Formula  Symmetry  Case  Functional  Remark  Result
nickel aluminate  I4$_{1}$/amd  Se substitutional on Ni, 1 in 4  HSE06  -  total magnetic moment per cell 6 Bohr magnetons; largest local spin magnetic moment μ$_{spin}$ 1.771 Bohr magnetons
BeCdGeO$_{4}$  I$\bar{4}$  -  GW (G0W0@r2SCAN)  -  calculated maximum bandgap in the neighbourhood of the Fermi energy 4.536 eV; calculated E$_{LUMO}$ − E$_{HOMO}$ 4.536 eV
Hg$_{2}$ZnSe$_{3}$ (mercury zinc selenide)  P3m1  (11$\bar{2}$0) surface plane, 10.5 Å film  r2SCAN  -  IP 5.65 eV
LaY5Ir2O14  C2/m  -  r2SCAN  -  enthalpy of formation -2.94 eV per atom
ordered Ge$_{0.75}$Si$_{0.25}$  Pmma  -  r2SCAN  -  a-axis lattice constant 3.966 Å; lattice parameter b 3.970 Å; unit-cell parameter c 11.20 Å
Ti$_{2}$Si$_{3}$C$_{5}$  I$\bar{4}$m2  Ge substitutional on C (next to 2 Si and 2 Ti), 1 in 25  SCAN0  -  calculated maximum bandgap in the neighbourhood of the Fermi energy 1.760 eV; calculated E$_{LUMO}$ − E$_{HOMO}$ 1.760 eV
WPtAu  P4/nmm  (101) surface, 8.1 Å film  vdW-DF3-opt2  doubtful: it includes the strain energy of another functional's geometry  surface formation energy 2.15 J m⁻²
La5ScZn4  -  (110) film, about 8 Å thick, with Hg for the outermost Zn  r2SCAN  -  E$_{vac}$ − E$_{F}$ 3.29 eV
Ag-Cu compound Ag$_{7}$Cu$_{2}$  P$\bar{1}$  (100) surface plane, 9.3 Å film  r2SCAN+SOC  -  D(E) averaged from about 0.2 eV below to about 0.2 eV above E$_{F}$ 0.259 states/eV per atom
TiHf$_{2}$NbC$_{4}$ (titanium hafnium niobium carbide)  R3m  neutral Hf antisite on the Nb site, 32-atom cell  OFR2  -  D(E) averaged from about 0.4 eV below to about 0.4 eV above E$_{F}$ 0.208 states/eV per atom
Ta2ReS5Se  Cm  sheet, 1 layer  LDA  -  calculated electronic band gap 0.00 eV
Zr$_{3}$TiSb$_{2}$As$_{2}$  P3m1  -  HSE06  -  D(E) averaged from about 0.4 eV below to about 0.4 eV above E$_{F}$ 0.281 states/eV per atom
ScCd$_{3}$InO$_{6}$ (scandium cadmium indium oxide)  R3m  neutral interstitial Cd, 44-atom cell  HSE06  -  calculated maximum bandgap in the neighbourhood of the Fermi energy 1.223 eV; calculated E$_{LUMO}$ − E$_{HOMO}$ 0.000 eV
CaPtAs (calcium platinum arsenide)  P$\bar{6}$m2  (11$\bar{2}$0) surface plane, 10.5 Å film  PET-MAD-S 1.6 (machine-learned potential)  -  surface formation energy 1.04 J m⁻²
Sr-Ca-Au compound Sr$_{2}$CaAu$_{2}$  P4/mbm  -  r2SCAN+SOC  -  D(E) averaged from about 0.4 eV below to about 0.4 eV above E$_{F}$ 0.574 states/eV per atom
ZrTiSn  -  (001) film, about 8 Å thick (on the ordered crystal's own axes), with Pb for the outermost Sn  LDA  -  D(E) averaged from about 0.2 eV below to about 0.2 eV above E$_{F}$ 1.442 states/eV per atom